Within DFT (r2SCAN), Ti$_2$Nb$_3$C in P$\bar{1}$, triclinic is found to have a density of 6.86 g/cm³, an energy above competing phases of 27 meV/atom and a cohesive energy of 6.40 eV/atom.
HfWO$_4$ in P2$_1$/c, monoclinic was studied in DFT (r2SCAN), where its density equals 10.44 g/cm³, its energy above competing phases equals 39 meV/atom and its cohesive energy equals 7.20 eV/atom.
CsGe in I4$_1$/acd, tetragonal was studied in DFT (r2SCAN), where its density equals 4.37 g/cm³, its energy above competing phases equals 12 meV/atom and its cohesive energy equals 2.59 eV/atom. In the lab, CsGe (cubic, P-43n) shows a density of 4.28 g/cm³.
Within DFT (r2SCAN), CuScO in P-1 is found to have a density of 5.28 g/cm³, an energy above competing phases of 97 meV/atom, a cohesive energy of 5.73 eV/atom and a states at Fermi level of 0.24 per eV per atom.
Within DFT (r2SCAN), ZrSnSe$_3$ in Pnma, orthorhombic is found to have a density of 5.23 g/cm³, an energy above competing phases of -8 meV/atom and a cohesive energy of 4.44 eV/atom.
Within DFT (r2SCAN), CsZnBi in Cmcm, orthorhombic is found to have a density of 4.95 g/cm³, an energy above competing phases of 118 meV/atom and a cohesive energy of 1.75 eV/atom.
Within r²SCAN+rVV10, Hf$_3$MoAs$_6$ in P$\bar{3}$1m, trigonal is found to have a density of 8.06 g/cm³, an energy above competing phases of 256 meV/atom, a cohesive energy of 5.01 eV/atom and a states at Fermi level of 0.35 per eV per atom.
Within r²SCAN+U, RhOF in Pmn21 is found to have a density of 6.86 g/cm³.
ScC3Bi4 in P3m1 was studied in r²SCAN+rVV10, where its density equals 8.13 g/cm³, its energy above competing phases equals 110 meV/atom, its cohesive energy equals 4.80 eV/atom and its states at Fermi level equals 0.36 per eV per atom.
Within r²SCAN+rVV10, Tl$_{10}$Sb$_9$Te$_{20}$ in I4/m, tetragonal is found to have a density of 7.37 g/cm³, an energy above competing phases of 43 meV/atom, a cohesive energy of 2.73 eV/atom and a states at Fermi level of 0.24 per eV per atom.
Within DFT (r2SCAN), Mo2SiO6 in C2/m is found to have a density of 5.23 g/cm³, an energy above competing phases of 352 meV/atom, a cohesive energy of 5.73 eV/atom and a states at Fermi level of 0.17 per eV per atom.
ZnAuF$_3$ in Pca2$_1$, orthorhombic was studied in r²SCAN+rVV10, where its density equals 8.14 g/cm³, its energy above competing phases equals 63 meV/atom and its cohesive energy equals 3.46 eV/atom.
K$_2$Fe$_2$TiO$_6$ in C222$_1$, orthorhombic was studied in DFT (r2SCAN), where its density equals 2.85 g/cm³, its energy above competing phases equals 92 meV/atom and its cohesive energy equals 5.13 eV/atom.
Within DFT (r2SCAN), MnTlAs in P4/nmm, tetragonal is found to have a density of 7.54 g/cm³, an energy above competing phases of -11 meV/atom, a cohesive energy of 3.04 eV/atom and a states at Fermi level of 0.06 per eV per atom.
Within DFT (r2SCAN), Fe9S8 in Fm-3m is found to have a density of 4.38 g/cm³, an energy above competing phases of 35 meV/atom, a cohesive energy of 4.33 eV/atom and a states at Fermi level of 0.25 per eV per atom.
Within r²SCAN+U, ZnNiBO$_4$ in Pnma, orthorhombic is found to have a density of 5.27 g/cm³ and an energy above competing phases of 20 meV/atom.
BaSrY$_2$S$_5$ in Pnma, orthorhombic was studied in DFT (r2SCAN), where its density equals 3.91 g/cm³, its energy above competing phases equals 45 meV/atom and its cohesive energy equals 5.42 eV/atom.
Within DFT (r2SCAN), Sr2IrO4 in I41/acd is found to have a density of 7.38 g/cm³, an energy above competing phases of 7 meV/atom, a cohesive energy of 5.35 eV/atom and a states at Fermi level of 0.33 per eV per atom.
Within DFT (r2SCAN), Sc2GaN3 in P63/mmc is found to have a density of 4.43 g/cm³, an energy above competing phases of 236 meV/atom and a cohesive energy of 5.64 eV/atom.
Within DFT (r2SCAN), Al$_4$SiC$_4$ in P6$_3$mc, hexagonal is found to have a density of 3.03 g/cm³, an energy above competing phases of 149 meV/atom and a cohesive energy of 5.59 eV/atom. In the lab, it shows a density of 3.03 g/cm³ (hexagonal).
NaFe$_5$O$_8$ in P4$_3$32, cubic was studied in r²SCAN+U, where its density equals 4.73 g/cm³ and its energy above competing phases equals -1 meV/atom.
FeRhBe2 in Fm-3m was studied in DFT (r2SCAN), where its density equals 7.24 g/cm³, its energy above competing phases equals 99 meV/atom, its cohesive energy equals 4.77 eV/atom and its states at Fermi level equals 0.42 per eV per atom.
Within DFT (r2SCAN), Ra$_6$Bi$_2$O$_{11}$ in P1, triclinic is found to have a density of 8.27 g/cm³, an energy above competing phases of -9 meV/atom and a cohesive energy of 4.49 eV/atom.
ScCr2Co in Pmma was studied in DFT (r2SCAN), where its density equals 6.04 g/cm³, its energy above competing phases equals 34 meV/atom, its cohesive energy equals 4.05 eV/atom and its states at Fermi level equals 0.23 per eV per atom.